First-principles data

Within r2SCAN, W self-diffusion along the Σ3 (110) twist grain boundary in bcc W (remark: this method missed its lab check) is found to have a migration barrier of the W vacancy (along [1-12]) of 1.62 eV, a migration barrier of the W vacancy (along [1-1-1]) of 1.36 eV, a migration barrier of the W self-interstitial (along [1-12]) of 0.20 eV and a migration barrier of the W self-interstitial (along [1-1-1]) of 0.20 eV.